DFT results

r2SCAN run on interstitial B at the Al-terminated θ-CuAl2(001)/N-terminated WC-type TaN(0001) coincidence interface, 1 solute per 1.08 nm², 3:15 surface unit cell match, twist angle 15°, TaN strain 0.1% and -3.7% (remark: not checked against measurements; an idealized interface, with no sites tried inside the TaN) finished: segregation energy for the energetically preferred site, interstitial solute in bulk CuAl2 as reference (negative = stable segregation) = -0.61 eV